Simulation summary

[DFT-PBEsol] hexagonal HfSe [#187]: DOS within ~0.2 eV of E_F = 0.091 states/eV per atom
[HSEsol] orthorhombic NiPtGeSi [#25], pressurized to 7.5 GPa: DOS within ~0.2 eV of E_F = 0.168 states/eV per atom, average Fermi velocity = 7.934 10⁵ m/s
[HSE03] Mn3FeAl4 [P4/mmm], +1.5% biaxial strain in the (110) plane (remark: doubtful: it relaxed to a cell whose proportions differ from the given one's by over 8%): DOS within ~0.2 eV of E_F = 0.363 states/eV per atom, spin polarization ratio near the Fermi energy = -53.59 %, maximum local spin moment = 4.071 μB, energy difference ΔE with respect to the unstrained lattice = 3.493 meV atom⁻¹, mean in-plane stress (negative in compression) = 1.349 GPa
[BEEF-vdW] rhombohedral SnSe (tin selenide) [#166], same cell size and shape as GeSe (remark: doubtful: it relaxed to a cell whose proportions differ from the given one's by over 8%): DOS within ~0.2 eV of E_F = 0.188 states/eV per atom, average Fermi velocity = 5.135 10⁵ m/s
[hybrid DFT (HSE06)] SrRuO3 [I4/mcm]: DOS within ~0.2 eV of E_F = 0.176 states/eV per atom, spin polarization ratio near the Fermi energy = -99.98 %, maximum local spin moment = 1.257 μB [expt.: SrRuO3 (perovskite, Pnma): ordered moment = 1.4 μB (for Ru, neutron diffraction)]
[MS1] orthorhombic Mo3Nb2Hf [#38]: DOS within ~0.2 eV of E_F = 0.877 states/eV per atom
[BLYP] tetragonal TaBa2O4 [#139], pressurized to 4 GPa: DOS within ~0.2 eV of E_F = 0.373 states/eV per atom
[revTPSS] T′-phase lanthanum cuprate, +1% biaxial strain parallel to (001): DOS within ~0.2 eV of E_F = 0.135 states/eV per atom
[r²SCAN+rVV10+SOC] Sn3SiGe4 [Amm2]: DOS within ~0.2 eV of E_F = 0.045 states/eV per atom
[WC] cubic GaZnSc2 [#225]: DOS within ~0.2 eV of E_F = 0.691 states/eV per atom, average Fermi velocity = 3.027 10⁵ m/s
[DFT (r2SCAN)] trigonal Mn6N [#162], +0.8% biaxial strain parallel to (0001): DOS within ~0.2 eV of E_F = 1.025 states/eV per atom, energy difference ΔE with respect to the unstrained lattice = 2.075 meV atom⁻¹, mean in-plane stress (negative in compression) = 4.082 GPa
[DFT-PBEsol] orthorhombic CuIrLa [#74]: DOS within ~0.2 eV of E_F = 0.488 states/eV per atom, Hill-averaged shear modulus G_H = 43.79 GPa, VRH Young's modulus = 118.9 GPa, polarization-averaged intraband plasma energy = 3.224 eV, directionally averaged resistivity–mean free path product = 19.80 10⁻¹⁶ Ω m², VRH Poisson's ratio = 0.358